First-principles data

Formula	Symmetry	observed	Method	Remark	Formation energy per atom [eV per atom]
TiSi3C4	P3m1, No. 156	-	rev-vdW-DF2	-	-0.2
NiSnO3	R3c, No. 161	-	r2SCAN	-	-1.6
Zn3S4	Fd-3m	-	PET-OMat-S (machine-learned potential)	-	-0.3
cubic double perovskite Pb2ScTaO6	-	-	PBE	-	-2.3
HfZrO4	P21/c	-	PBE	doubtful: it includes the strain energy of another functional's geometry	-3.5
TaWSi2	P4/mmm, No. 123	-	PBEsol	-	0.3
BaAl2B2O7	R32, No. 155	-	SevenNet-l3i5 (machine-learned potential)	-	-2.9
Y2PtPdBi2	R3m, No. 160	-	SCAN	doubtful: it includes the strain energy of another functional's geometry	-1.2
Ag2BeSiO4	Pc, No. 7	-	PBE	doubtful: it includes the strain energy of another functional's geometry	-1.7
GeSi3C3Sn	P3m1, No. 156	-	r²SCAN+rVV10	-	0.0
CdTiSi2O7	C2, No. 5	-	MACE-MPA-0 (machine-learned potential)	-	-2.7
Ru2PtNi	Cmmm, No. 65	-	LDA	doubtful: it includes the strain energy of another functional's geometry	0.2
Ti2MoN3	Immm, No. 71	-	PBE	-	-1.2
RuMnS4	Cmmm, No. 65	-	PBE	not the ground state	-0.3
V6GeGa	Pm-3	-	SevenNet-0 (machine-learned potential)	-	-0.3
BiGaSe2Te	R3m, No. 160	-	LDA	-	-0.3
BiTaPI	P3m1, No. 156	-	PET-OMAD-S (machine-learned potential)	doubtful: it includes the strain energy of another functional's geometry	0.1
SbAlP2	Cm	-	PBEsol	-	-0.1
AlBSb2	C2/m, No. 12	-	r2SCAN	doubtful: it includes the strain energy of another functional's geometry	0.2
In2GaPAs2	Immm, No. 71	-	PET-OMat-S (machine-learned potential)	-	0.0
InB5N6	P-6m2, No. 187	-	PBE+D3(BJ)	doubtful	0.5
CoPd3	P4/mmm, No. 123	-	PBEsol	-	0.1
VRe3	Cmmm, No. 65	-	PBE	-	0.0
ZrGeO4	P21	-	r2SCAN	-	-2.7
CdZnNb2S7	C2	-	LDA	doubtful: it includes the strain energy of another functional's geometry	-0.7
AuSn4	Ccce, No. 68	AuSn4 (phase not stated): formation enthalpy -9.25 kcal/mol (298.15 K)	PW91	doubtful: it includes the strain energy of another functional's geometry	0.0
InCuAl2O4	P-6m2, No. 187	-	LDA	-	-2.4
CsGeI3	Pnma, No. 62	-	PBEsol	-	-1.0
ScZn2Se3F	P-6m2	-	PBEsol	-	-1.3
Tm2FeSi2	C2/m, No. 12	-	PBE	-	-0.7
Al2AsSb	P3m1, No. 156	-	LDA	-	-0.3
Ba2ZrTiO6	P4mm	-	PBEsol	-	-3.3